Computed values

CoCrO4 (space group Cmcm) | PBEsol | density of states within about 0.4 eV of the Fermi energy 0.510 states/eV per atom | spin polarization ratio near the Fermi energy 22.35 % | largest on-site spin moment 0.362 μ_B